Computed values

At the r²SCAN level, Mg4RhPtIn2 in P-6m2 shows a mean Bader basin volume V_Bader of Mg of 7.0 Å³, a mean Bader basin volume V_Bader of Rh of 37.5 Å³, a mean Bader basin volume V_Bader of Pt of 38.9 Å³ and a mean Bader basin volume V_Bader of In of 25.5 Å³.